{"formula": "beta-Ga2O3", "case": "Ir replacing Ga, neutral defects on octahedrally coordinated Ga sites at 1×10²⁰ cm⁻³", "xc": "HSE06 (partly with r2SCAN force constants) + T-matrix and Boltzmann transport", "remark": "the same calculation in r2SCAN missed its lab check", "average phonon-defect scattering rate at 1.5 THz [ns⁻¹]": 1.8, "average phonon-defect scattering rate at 2 THz [ns⁻¹]": 5.8, "average phonon-defect scattering rate at 3 THz [ns⁻¹]": 17, "average phonon-defect scattering rate at 4 THz [ns⁻¹]": 29, "average phonon-defect scattering rate at 6 THz [ns⁻¹]": 31}
{"formula": "zinc-blende GaAs", "sg": "F-43m", "case": "Se on As's site next to a vacancy of Ga, charge -1, spin 1/2, about Cs symmetry, nucleus: Se with 3 Ga at 2.48 Å, part of the defect, 3.8 Å from the atom with the most spin", "xc": "DD-PBE0 on HSE06 geometries", "remark": "probably depends on the cell's size; the isotropic part lacks core polarization", "isotropic ⁷⁷Se hyperfine coupling constant [MHz]": -4.62, "axial part b of the ⁷⁷Se hyperfine interaction (A∥ = a_iso + 2b) [MHz]": 2.94}
{"formula": "interstitial Ta in organosilicate glass (SiCOH) with CH2 making up a quarter of the inter-silicon bridges", "case": "charge 0 e, most stable site in each amorphous cell, cell-averaged", "xc": "DD-PBE0 on r2SCAN geometries", "remark": "not checked against measurements; the glass is a bond-switching model", "solution energy referenced to the isolated Ta atom [eV]": -3.47}
{"formula": "w-ZnS:Cd with Cd at 33.3% of cation sites", "case": "zero external stress, single Zn32Cd16S48 SQS cell, concerted ferroelectric switching via layered hexagonal geometry", "xc": "DFT-LDA", "remark": "not checked against measurements", "energy barrier for polarization reversal [meV per formula unit]": 303.0, "energy of the switched state referenced to the as-built state, dopants staying on the same sites [meV per formula unit]": 0.1, "spontaneous polarisation along c, taken as half the switched charge [μC/cm2]": 62.2}
{"formula": "α-Al2O3(0001) bearing 15.3 bridging OH per nm² (hydroxylated)", "case": "reaction O-H* + Al2Cl6 → O-Al2Cl5* + HCl (first ligand exchange), periodic cell with a 1.37 nm² cross section", "xc": "r2SCAN+rVV10", "theoretical thin-slab band gap with surface states for the starting surface [eV]": 4.97, "theoretical thin-slab E_g at the TS including surface states [eV]": 5.43}
{"formula": "Ge dangling bond with mixed back-bonding (two O, one Ge) near GeO2-covered Ge(001), model 2", "case": "1.1 Å into the amorphous GeO2 from interface 1, total charge 0, reaction: Ge-H → H in one of that atom's back bonds", "xc": "r2SCAN + transition-state theory with a kT/h prefactor", "remark": "one path at one site in one model; the bonds that change differ from those named; not checked against measurements", "decadic logarithm of the forward rate constant in 1/s, corrected for zero-point energy, at 125 °C": -7.6, "decadic logarithm of the forward rate constant in 1/s, corrected for zero-point energy, at 400 °C": 1.0, "log10 of the ZPE-corrected reverse rate constant in s⁻¹ at 125 °C": 1.6, "log10 of the ZPE-corrected reverse rate constant in s⁻¹ at 400 °C": 6.4}
{"formula": "3C-SiC", "case": "Au replacing C, defect charge +1, concentration 1e20 cm⁻³, carrier-phonon scattering not included", "xc": "r2SCAN + T-matrix and Boltzmann transport", "remark": "this method missed its lab check on dopants that give free carriers; rough, as its electronic state depends on the k-points", "mean rate of pure mass-difference scattering of phonons by defects at 2 THz [ns⁻¹]": 4.8, "mean rate of pure mass-difference scattering of phonons by defects at 3 THz [ns⁻¹]": 68, "mean rate of pure mass-difference scattering of phonons by defects at 4 THz [ns⁻¹]": 880, "mean rate of pure mass-difference scattering of phonons by defects at 6 THz [ns⁻¹]": 130, "mean rate of pure mass-difference scattering of phonons by defects at 8 THz [ns⁻¹]": 65, "mean rate of pure mass-difference scattering of phonons by defects at 12 THz [ns⁻¹]": 79}
{"formula": "Ga-Zn-O in the amorphous phase (Ga:Zn at. ratio 1:2)", "case": "O atom (bonded to 1 Ga and 2 Zn; 3.15 Å from the defect) at an O vacancy with one H 2.1 Å away (charge +1; as H on metal; the missing O was bonded to 3 Ga; the metals nearest to the vacant site are Ga at 1.9 Å, Ga at 2.2 Å, Ga at 2.4 Å, Zn at 2.6 Å and Zn at 2.7 Å)", "xc": "r2SCAN meta-GGA", "remark": "not checked against measurements; a learned potential made the glass; without the cell's charged background, about 0.2 eV higher per unit of positive charge; with the core hole its sign may differ", "initial-state ΔBE(O 1s) vs. the O mean in the defect-free film [eV]": -0.08, "O 1s BE shift (initial state only, same atom, defective minus pristine) [eV]": -0.03}